DFT results

| formula | case | method | remark | quadrupole coupling C_Q of ¹⁷O [MHz] | field-gradient asymmetry η |
|---|---|---|---|---|---|
| amorphous InGaZnO4 of low density (4.75 g/cm³) | O atom (bonded to 1 In and 2 Zn at 1.84 to 2.07 Å), defect-free, quenched sample 3 | r²SCAN | such values missed their lab check; a learned potential made the glass | 4.70 | 0.38 |